DD-PBE0 on HSE06 geometries predicts that O-site C (CO) in ferroelectric orthorhombic hafnium(IV) oxide (charge +3, spin 1/2, on the O site with 4 Hf at a mean 2.18 Å, about C1 symmetry, nucleus: O with 1 C at 1.39 Å and 3 Hf at 2.18 to 2.32 Å, 1.39 Å from the atom with the most spin) (remark: the electron may be partly the host's own) has a ¹⁷O A$_{iso}$ of -11.1 MHz, an anisotropic ¹⁷O hyperfine coupling constant b (A∥ = a + 2b) of -14.6 MHz, a C$_Q$(¹⁷O) of -6.70 MHz and a spin density integrated over the atom's Voronoi cell of 0.087 electrons.
r2SCAN on HSE06 geometries gives C on O's site next to C on Si's site in α-quartz SiO2 (space group P3221) (charge +1, spin 1/2, about C1 symmetry, nucleus: O with 1 C at 1.33 Å and 1 Si at 1.67 Å, 1.33 Å from the atom with the most spin) (remark: in a test radical the isotropic part was over 25% off the all-electron value) a ¹⁷O A$_{iso}$ of -30.9 MHz and an anisotropic ¹⁷O hyperfine coupling constant b (A∥ = a + 2b) of -29.0 MHz.